Simulation summary

crystal; system; functional; kinetic energy of the F along the normal (at 4.41 fs) [eV]; kinetic energy of the F along the normal (at 9.07 fs) [eV]; kinetic energy of the F along the normal (at 13.39 fs) [eV]; kinetic energy of the F along the normal (at 19.45 fs) [eV]; kinetic energy of the F along the normal (at 26.44 fs) [eV]; kinetic energy of the F along the normal (at 35.99 fs) [eV]
fluorinated α-Al2O3(0001), with 5.1 terminal F and 5.1 bridging F per nm²; recoil ejection of F from the surface, kick along the outward normal to the F atom, which has 3 F-Al bonds to the surface and lies 2.33 Å below the highest atom, 1.37 nm² cell at 0 K, one trajectory after a recoil of 14.99 eV; r²SCAN molecular dynamics; 14.08; 11.75; 8.83; 5.75; 3.97; 2.65